DFT results

ordered Sc0.6In0.2Ga0.2N (#44), under biaxial strain of -1.5% in the (001) plane by HSE06 -> distance from gallium to the furthest atom in its first coordination sphere 2.226 Å, out-of-plane strain normal to (001) 0.800 %
Y2Pd3ZnSi4 (#115), under biaxial strain of +1% in the (001) plane by r2SCAN -> volume per atom 17 Å3/atom
Mn2InTaO6 (#146) by PBEsol -> formation energy per atom -1.9 eV atom⁻¹
Cr4NiGaS8 (F-43m) by optB86b-vdW -> electronic DOS in a window of about ±0.4 eV centered on the Fermi energy 0.440 states/eV per atom, spin polarisation near the Fermi level 58.47 %, maximum local spin moment 2.743 μB
chalcopyrite CuBSe2 (I-42d) by SevenNet-l3i5 (machine-learned potential) -> volume per atom 17 Å3/atom
Ge4Sn2SeTe5 (#156) by MACE-MPA-0 (machine-learned potential) -> frequency of the lowest Γ-point optical mode (negative values denote imaginary frequencies) 24.48 cm⁻¹
C16H4F6P2Se2 (#2) by rVV10 -> bulk modulus B 16 GPa
NdMgPO (#166) by TASK -> magnetization M 0.8 μB per atom